With HSE06, we obtain for the As_{Ga} defect in corundum-type gallia (in the q = +2 charge state) an on-site force constant of As (softest direction) of 33.2 eV/Å², an on-site force constant of As (intermediate direction) of 36.8 eV/Å² and an on-site force constant of As (stiffest direction) of 36.8 eV/Å².

Calculations on an inhibitor layer of ethanol (bound by EtOH → C2H5O* + H*, opening a bond of the surface) on methylated amorphous SiO2 as a model for SiOCH, with 2.8 Si–CH3 nm⁻² and 1.4 OH nm⁻² (1.45 nm² supercell) with rev-vdW-DF2//r2SCAN+rVV10 (remark: r2SCAN+rVV10 missed its lab check on layers' densities and losses; one patch of a glass that a learned potential made; sensitive to the site; the slab may have a lower form; this layer may not form) yield a saturation coverage (until sites run out or further molecules gain over 0.8 eV less than the first) of 3.4 molecules per nm².

Calculations on a Cl atom (in Cl2HSi; bonded to Si; accepting an H bond from O; one of 2 alike) of reacted SiHCl3 (split into Cl2HSi (on O) and Cl (on Ga)) on a-InGaZnO4 with OH coverage of 6.9 nm⁻² (adsorbed at an areal density of 0.86/nm²) with r2SCAN ΔSCF on r2SCAN+rVV10 geometries (remark: not checked against measurements; one small patch, and a learned potential made the glass; the surface is metastable, as it has a lower form; other products may be lower) yield a core-level Cl 2p3/2 binding-energy shift (relative to Cl bonded to Si in gaseous SiHCl3) of -1.30 eV, an initial-state part of the Cl 2p3/2 shift (relative to Cl bonded to Si in gaseous SiHCl3) of -0.14 eV and a final-state (screening) part of the Cl 2p3/2 shift (relative to Cl bonded to Si in gaseous SiHCl3) of -1.16 eV.

Calculations on one N2 molecule in Al2O3 (amorphous) (most stable site in a single supercell, center 1.64 Å from the nearest unperturbed host atom, shortest guest–host distance d(N–Al) = 2.45 Å) with r2SCAN on r2SCAN+rVV10 geometries (remark: not checked against measurements; a learned potential made the glass; bonds of the glass change; for the intact gas, which may also react with the glass) yield a solution energy (from the free gas, negative if bound) of 1.02 eV.